Calculated properties

InGa3Al3As7 in R3m, rhombohedral, on the lattice of InGa3Al3P7 / TM / calculated VBM–CBM gap 0.75 eV